DFT results

At the HSE06 level, the O_i-Zr_Hf complex in monoclinic HfO2 (charge -1, spin 1/2, about C1 symmetry, nucleus: O with 1 O at 2.03 Å and 3 Hf at 2.08 to 2.20 Å, 2.03 Å from the atom with the most spin) (remark: this charge is never the stable one) shows an isotropic ¹⁷O hyperfine coupling a of -53.5 MHz, an axial ¹⁷O hyperfine coupling b (A∥ = a + 2b) of -65.0 MHz, a quadrupole coupling eQVzz/h of ¹⁷O of -4.12 MHz, a field-gradient asymmetry η of 0.36, a net spin on the atom (in its Voronoi cell) of 0.383 electrons and a net s spin on the atom (in its PAW sphere) of 0.009 electrons.

At the PBEsol on HSE06 geometries level, Au_Zr in m-ZrO2 (charge -2, spin 1/2, about C1 symmetry, nucleus: O with 2 Zr at 1.98 to 2.12 Å and 1 Au at 2.06 Å, 2.06 Å from the atom with the most spin) shows an isotropic ¹⁷O hyperfine coupling a of -52.9 MHz, an axial ¹⁷O hyperfine coupling b (A∥ = a + 2b) of -13.9 MHz, a quadrupole coupling eQVzz/h of ¹⁷O of -4.30 MHz and a net spin on the atom (in its Voronoi cell) of 0.092 electrons.

At the DD-PBE0 on HSE06 geometries level, the Zn_Al-Ga_Al complex in α-Al2O3 in R-3c (charge +1, spin 1, about C1 symmetry, nucleus: O with 3 Al at 1.88 to 1.98 Å and 1 Zn at 2.04 Å, 2.63 Å from the atom with the most spin) (remark: HSE06, which gave the structure, may spread the hole too far) shows an isotropic ¹⁷O hyperfine coupling a of -15.4 MHz, an axial ¹⁷O hyperfine coupling b (A∥ = a + 2b) of -19.1 MHz, a quadrupole coupling eQVzz/h of ¹⁷O of -4.45 MHz and a net spin on the atom (in its Voronoi cell) of 0.223 electrons.